First-principles data

the gas-phase reaction SeMeCl → SeMe + Cl was studied in PBE0-D3(BJ), where its reactant Se-Cl distance to the leaving group equals 2.163 Å, its overall Wiberg-Mayer bond order between the leaving ligand and the rest of the complex equals 0.93, its relaxed force constant of the bond that breaks equals 258 N/m, its Bader charge of the leaving ligand in the reactant equals -0.37 e and its electronic bond dissociation energy without fragment relaxation equals 281 kJ mol⁻¹.